DFT results

Calculations on Sc2FeIn4Sn2 (I4/mmm) with DFT-HSE06 yield a calculated band gap of 0.00 eV.
With rVV10, we obtain for Mo4ReS9Te (Cm) (-0.8% (001) biaxial strain) a calculated band gap of 0.00 eV.
With HSE06+D3, we obtain for C4Cl3CoO4Si (R3) a calculated band gap of 5.43 eV.
Calculations on Ga2B4N5As (P3m1) (keeping the Ga2B4N5P lattice) with HISS yield a calculated band gap of 0.00 eV.
With revPBE0, we obtain for Al6Se5S (P3m1) a calculated band gap of 2.76 eV.
With SG4, we obtain for Sc2Ti2Ir3 (R-3m) (+3% uniaxial deformation along [1-100]) a calculated band gap of 0.00 eV.
Calculations on Fe3CoNi8 (Cmmm) (+1.5% equibiaxial strain in (001), other strain components zero) with DFT-HSE06 yield a calculated band gap of 0.00 eV.
With DFT (LDA), we obtain for K2NaGeOF5 (I4mm) (+0.75% (110) biaxial strain) a calculated band gap of 3.16 eV.
With DFT-PBEsol, we obtain for disodium chromate (R-3) (+1% equibiaxial strain in (0001), other strain components zero) a calculated band gap of 2.95 eV.
With MS2, we obtain for Nb2MoSe4Te2 (P3m1) a calculated band gap of 0.00 eV.
With DFT-HSE06, we obtain for LiYbAu2P2 (P-3m1) a calculated band gap of 0.00 eV.
With r2SCAN+D3(BJ), we obtain for WMo2Se4Te2 (P3m1) (+3.6% [11-20] uniaxial strain, lateral dimensions fixed) a calculated band gap of 0.46 eV.
With PBE0-1/3, we obtain for Ga7P4As3 (R3m) a calculated band gap of 3.12 eV.
With GW (G0W0 from r2SCAN), we obtain for MgGa2S2Se2 (P1) a calculated band gap of 3.80 eV.
Calculations on Y4Ti3O12 (R-3) with DD-RSH-CAM yield a calculated band gap of 5.46 eV.
With DFT-r2SCAN, we obtain for Mg2CdZn2Se5 (I-4m2) (+1.2% uniaxial strain along [100]) a calculated band gap of 2.09 eV.
Calculations on WMo2S4Se2 (P-6m2) with HSE06+D3(BJ) yield a calculated band gap of 1.11 eV.
Calculations on CsBaP (P4/nmm) with mBEEF yield a calculated band gap of 1.67 eV.
With DFT-HSE06, we obtain for CaMg2Ir (Cmcm) a calculated band gap of 0.00 eV.
With DFT-HSE06, we obtain for Bi8Te3 (R-3m) (-1.5% (0001) biaxial strain) a calculated band gap of 0.00 eV.
With DFT (LDA), we obtain for lanthanum orthotantalate (Pbca) (+2.4% (001) biaxial strain) a calculated band gap of 2.83 eV.
Calculations on InB7P6As2 (P3m1) (+1.6% equibiaxial strain in (0001), other strain components zero) with HSE06+D3(BJ) yield a calculated band gap of 0.00 eV.
Calculations on C6H8S4 (P1) (at 4 GPa) with HISS yield a calculated band gap of 3.34 eV.
Calculations on Tl4CdHgSi2Te8 (P-42m) with GW (G0W0 from r2SCAN) yield a calculated band gap of 1.42 eV.
Calculations on Al4Zr2C5 (R-3m) (+1% uniaxial deformation along [1-100]) with DFT-r2SCAN yield a calculated band gap of 0.00 eV.
With DFT-r2SCAN, we obtain for Sn3CuPd2 (R-3c) a calculated band gap of 0.00 eV.
Calculations on calcium zirconium oxide (P4/mbm) with N12-SX yield a calculated band gap of 5.08 eV.
With SCAN, we obtain for Ba2La2Cu2Se3S3 (Pm) (+1.5% (001) biaxial strain) a calculated band gap of 1.16 eV.
With HSEsol, we obtain for V6WSi (Pm-3) a calculated band gap of 0.00 eV.
With DFT-r2SCAN, we obtain for Ag3ZrSe4 (Pc) a calculated band gap of 0.00 eV.
With r2SCAN-L, we obtain for CO2 (Pa-3) (at 2 GPa) a calculated band gap of 7.22 eV.
Calculations on Ti5NbIr6 (Immm) with vdW-DF-cx yield a calculated band gap of 0.00 eV.